Computed values

compound  system  method  adsorbate net charge from Bader analysis [e]  adsorption-induced work function change [eV]
Pt(MeCp)Me3 adsorbed on Ir(111), with a quarter layer of O in fcc hollows (2×2)  coverage 0.98 per nm², intact  r²SCAN+rVV10  0.35  -1.61